r2SCAN predicts that orthorhombic BiSI (Pmmn) has a largest principal effective mass of holes of 8.00 mₑ, a hole DOS mass of 2.94 mₑ, a VB1–VB2 splitting at the VBM of 0.27 eV, a smallest energy separation to the next band among states near the valence band maximum of 0.00 eV and an electron effective mass averaged in the layer plane of 0.16 mₑ.
r²SCAN+rVV10 gives orthorhombic CsCu2Cl3 (Cmcm) a largest principal effective mass of holes of 7.64 mₑ, a VB1–VB2 splitting at the VBM of 0.19 eV, a minimum CB to CB+1 separation ΔE_min around the CBM of 1.92 eV and a smallest energy separation to the next band among states near the valence band maximum of 0.10 eV.
r²SCAN+rVV10 gives AgFeSe2 (Pna21) a largest principal effective mass of holes of 0.99 mₑ, a VB1–VB2 splitting at the VBM of 0.71 eV, a minimum CB to CB+1 separation ΔE_min around the CBM of 0.00 eV and a smallest energy separation to the next band among states near the valence band maximum of 0.56 eV.
r2SCAN gives Mg0.5Zn0.5SiO3 orthopyroxene a largest principal effective mass of holes of 19.64 mₑ, a VB1–VB2 splitting at the VBM of 0.03 eV, a minimum CB to CB+1 separation ΔE_min around the CBM of 0.35 eV, a smallest energy separation to the next band among states near the valence band maximum of 0.00 eV, a magnitude of the exchange splitting of the conduction band edge of 0.00 eV and a splitting between the spin-up and spin-down valence band maxima of 0.00 eV.
r2SCAN gives monoclinic In3BS3 (P21/m) a largest principal effective mass of holes of 2.03 mₑ, a VB1–VB2 splitting at the VBM of 0.33 eV, a minimum CB to CB+1 separation ΔE_min around the CBM of 0.54 eV, a smallest energy separation to the next band among states near the valence band maximum of 0.02 eV and a max(⟨me*⟩, ⟨mh*⟩) of 1.01 mₑ.
r2SCAN gives orthorhombic Zn4AlPS4 (Imm2) (remark: or more) a largest principal effective mass of holes of 50 mₑ.
r2SCAN predicts that tetragonal SrPbS2 (I41/amd) has a largest principal effective mass of holes of 4.27 mₑ, a VB1–VB2 splitting at the VBM of 0.13 eV, a minimum CB to CB+1 separation ΔE_min around the CBM of 0.00 eV, a smallest energy separation to the next band among states near the valence band maximum of 0.00 eV, a magnitude of the exchange splitting of the conduction band edge of 0.00 eV and a splitting between the spin-up and spin-down valence band maxima of 0.00 eV.
r2SCAN gives LiCa3Ag2P3 (Amm2) a largest principal effective mass of holes of 0.67 mₑ, a VB1–VB2 splitting at the VBM of 0.52 eV, a minimum CB to CB+1 separation ΔE_min around the CBM of 0.68 eV, a smallest energy separation to the next band among states near the valence band maximum of 0.43 eV and a max(⟨me*⟩, ⟨mh*⟩) of 0.27 mₑ.
r2SCAN predicts that LiPbSeBr (P4/nmm) (remark: or more) has a largest principal effective mass of holes of 50 mₑ.
r²SCAN+rVV10 predicts that monoclinic TiSe3 (P21/m) has a largest principal effective mass of holes of 12.65 mₑ, a hole DOS mass of 1.51 mₑ, a VB1–VB2 splitting at the VBM of 0.05 eV and a smallest energy separation to the next band among states near the valence band maximum of 0.00 eV.
r2SCAN gives rhombohedral BiSiTe3 (R-3) a largest principal effective mass of holes of 0.52 mₑ, a VB1–VB2 splitting at the VBM of 0.96 eV, a minimum CB to CB+1 separation ΔE_min around the CBM of 0.49 eV, a smallest energy separation to the next band among states near the valence band maximum of 0.86 eV and a Nv*K* (electrons, r2SCAN) of 1.0.
r²SCAN+rVV10 gives SiAsH (P21/m) a largest principal effective mass of holes of 5.31 mₑ, a hole DOS mass of 0.90 mₑ, a VB1–VB2 splitting at the VBM of 0.49 eV and a smallest energy separation to the next band among states near the valence band maximum of 0.39 eV.
r²SCAN+rVV10 predicts that rhombohedral PbBr2 (R-3m) has a largest principal effective mass of holes of 1.468 mₑ, a VB1–VB2 splitting at the VBM of 0.90 eV and a hole effective mass averaged in the layer plane of 1.32 mₑ.
r²SCAN+rVV10 predicts that rhombohedral Cu2HfBr6 (R-3) has a largest principal effective mass of holes of 19.3 mₑ, a VB1–VB2 splitting at the VBM of 0.03 eV, a minimum CB to CB+1 separation ΔE_min around the CBM of 0.19 eV, a smallest energy separation to the next band among states near the valence band maximum of 0.00 eV and a hole effective mass averaged in the layer plane of 1.90 mₑ.
r²SCAN+rVV10 predicts that ScSCl (Pmmn) (remark: or more) has a largest principal effective mass of holes of 50 mₑ.
r2SCAN gives Ba2TiPoO6 (R-3) a largest principal effective mass of holes of 0.43 mₑ, a VB1–VB2 splitting at the VBM of 1.60 eV, a minimum CB to CB+1 separation ΔE_min around the CBM of 0.07 eV and a smallest energy separation to the next band among states near the valence band maximum of 1.41 eV.
r2SCAN predicts that rhombohedral ZnIn2S4 (remark: or more) has a largest principal effective mass of holes of 50 mₑ.
When SnS (orthorhombic, Pnma) is measured, the hole mass is 0.95 m_e (density-of-states). r2SCAN gives SnS (Ama2) a largest principal effective mass of holes of 0.73 mₑ, a VB1–VB2 splitting at the VBM of 1.55 eV, a minimum CB to CB+1 separation ΔE_min around the CBM of 2.57 eV, a smallest energy separation to the next band among states near the valence band maximum of 1.14 eV and a r2SCAN mean in-plane electron effective mass me* of 0.79 mₑ.
r²SCAN+rVV10 gives Li2Ba3CuAs3 (P-6m2) a largest principal effective mass of holes of 6.67 mₑ, a VB1–VB2 splitting at the VBM of 0.00 eV, a minimum CB to CB+1 separation ΔE_min around the CBM of 0.01 eV, a smallest energy separation to the next band among states near the valence band maximum of 0.00 eV, a max(⟨me*⟩, ⟨mh*⟩) of 0.80 mₑ and an e–h directional contrast of 2.9.
a calculation of effective masses (r²SCAN on HSE06's structure, without spin-orbit coupling) predicts that monoclinic PbWO4 (Cc) has a largest principal effective mass of holes of 2.62 mₑ, a VB1–VB2 splitting at the VBM of 0.69 eV, a minimum CB to CB+1 separation ΔE_min around the CBM of 0.62 eV and a smallest energy separation to the next band among states near the valence band maximum of 0.58 eV.
r²SCAN+rVV10 gives tetragonal LiFeSe2 (I-42d) a largest principal effective mass of holes of 1.09 mₑ, a VB1–VB2 splitting at the VBM of 0.23 eV, a minimum CB to CB+1 separation ΔE_min around the CBM of 0.17 eV and a smallest energy separation to the next band among states near the valence band maximum of 0.16 eV.
r²SCAN+rVV10 predicts that Li7AuN2 (Cmmm) has a largest principal effective mass of holes of 0.79 mₑ, a VB1–VB2 splitting at the VBM of 0.23 eV, a minimum CB to CB+1 separation ΔE_min around the CBM of 1.94 eV, a smallest energy separation to the next band among states near the valence band maximum of 0.14 eV, a max(⟨me*⟩, ⟨mh*⟩) of 0.27 mₑ and an e–h directional contrast of 1.8.
r²SCAN+rVV10 predicts that GeP2Br2 (P21) (remark: or more) has a largest principal effective mass of holes of 50 mₑ.
r2SCAN gives tetragonal CuInGeSe4 (I-4) a largest principal effective mass of holes of 0.88 mₑ, a VB1–VB2 splitting at the VBM of 0.07 eV, a minimum CB to CB+1 separation ΔE_min around the CBM of 1.15 eV, a smallest energy separation to the next band among states near the valence band maximum of 0.00 eV, a magnitude of the exchange splitting of the conduction band edge of 0.00 eV and a splitting between the spin-up and spin-down valence band maxima of 0.00 eV.